DFT results

We ran r²SCAN+rVV10 on the (110) surface of InAl4Sb5 (space group Imm2) and found that its E_surf is 0.8 J m-2.
When a (01-12) slab of WBeO4 (space group P3_121) is calculated with r²SCAN, the E_surf is 0.6 J m-2.
We ran r²SCAN+rVV10 on a (112) slab of Ta2Pb2O7 (space group Ima2) and found that its E_surf is 1.0 J m-2.
When a (100) slab of monoclinic double perovskite MoCaSr2O6 is calculated with r²SCAN, the E_surf is 1.1 J m-2.